crystal & space group & system & theory & average DOS within approximately ±0.2 eV of the Fermi level [states/eV per atom] & strain energy [meV atom⁻¹] & σ_shear [GPa] \\
\hline
HfMo3N4 & P2/m, #10 & +2.25% shear strain between [001] and [010] & r²SCAN & 0.425 & 3.990 & 5.425 \\